Computed values

SnSe2O6 (P2_1/c) ((100) in-plane biaxial strain of +2.4%, no out-of-plane cell relaxation) was studied in DFT-PBEsol, where its energy relative to the unstrained cell equals 4.975 meV/atom and its mean in-plane stress, positive in tension equals 2.100 GPa.

Mg4GeSe5 (I4/m) ((001) plane strained biaxially by +1.5%) was studied in MACE-MPA-0 (machine-learned potential), where its energy relative to the unstrained cell equals 3.882 meV/atom and its mean in-plane stress, positive in tension equals 1.862 GPa.